Task: estimate the r²SCAN+rVV10 result for a shorted capacitor of tetragonal (P42/nmc) Hf0.5Zr0.5O2 (100) between O-ended RuO2(100) electrodes (8 cation planes thick, ordered alloy, clamped to the polar phase's lattice, pseudocubic indices, fourfold axis in the plane along the polar phase's long axis, rutile RuO2 strained to fit the film, abrupt single-domain model) (remark: not checked against measurements).
Answer: min. principal electrode strain for lattice matching to the film (tensile > 0) -4.0 % and electrode ε1 (higher principal value, matched to film, tensile +) -1.3 %